DFT results

[r2SCAN meta-GGA] Zn2HfCa (space group P4/mmm): Hf 5d PDOS per atom integrated over occupied states = 3.7, DOS-weighted average of E − EF over occupied Hf 5d states = -2.02 eV, Zn 3d PDOS per atom integrated over occupied states = 9.9, DOS-weighted average of E − EF over occupied Zn 3d states = -7.39 eV
[r2SCAN meta-GGA] Al2BaP2 (space group P21/m): Ba 5p PDOS per atom integrated over occupied states = 6.0, DOS-weighted average of E − E_VBM over occupied Ba 5p states = -13.88 eV, Al 3p PDOS per atom integrated over occupied states = 1.9, P 3p PDOS per atom integrated over occupied states = 4.3, DOS-weighted average of E − E_VBM over occupied P 3p states = -2.99 eV